According to HISS + transition-state theory with r²SCAN prefactors, interstitial H in loosely packed, low-density amorphous InGaZnO4 (5.53 g/cm³) (N = 168 atoms, sample 6) (remark: a learned potential made the glass; the activation energy is too high, to judge by measurements) has a log10 of the defect's diffusivity in cm²/s (charge +1, at 100 °C) of -20.6, a log10 of the defect's diffusivity in cm²/s (charge +1, at 200 °C) of -16.8, a log10 of the defect's diffusivity in cm²/s (charge +1, at 300 °C) of -14.4 and a log10 of the defect's diffusivity in cm²/s (charge +1, at 400 °C) of -12.7.